| Formula | Space group | System | Functional | Remark | ΔE relative to the FM-initialized calculation [meV per Fe atom] |
|---|---|---|---|---|---|
| TlFeO3 | R-3c | no spin | rVV10 | doubtful: it includes the strain energy of another functional's geometry | 382.9 |
| Li2FeTe2 | P-4m2 | no spin | DFT (r2SCAN) | doubtful: it includes the strain energy of another functional's geometry | 1848 |
| orthorhombic sodium iron fluoride (NaFeF₃) | #63 | spin-paired calculation | DFT (PBE) | - | 1340 |
| tetragonal FeLiPO₄ | #82 | spin-paired calculation | HSEsol | doubtful: it includes the strain energy of another functional's geometry | 3521 |
| L10 PdFe | - | alternating spin-up and spin-down (001) planes | r2SCAN+rVV10 | doubtful: it includes the strain energy of another functional's geometry | 93.33 |
| tetragonal Fe₂CsSiAs | #107 | spin-paired calculation | optB88-vdW | doubtful: it includes the strain energy of another functional's geometry | 108.3 |
| ferberite (WFeO₄) | #13 | alternating spin-up and spin-down (001) planes | LAK | doubtful: it includes the strain energy of another functional's geometry | 98.68 |
| Fe4C | Pm-3m | no spin | rSCAN | doubtful: it includes the strain energy of another functional's geometry | 725.7 |
| tetragonal YFeAsS | #129 | alternating spin-up and spin-down (100) planes | SCAN | doubtful: it includes the strain energy of another functional's geometry | -27.80 |
| orthorhombic barium iron niobium oxide (Ba₂FeNbO₆) | #38 | alternating spin-up and spin-down (100) planes | DFT (PBEsol) | doubtful: it includes the strain energy of another functional's geometry | -2.06 |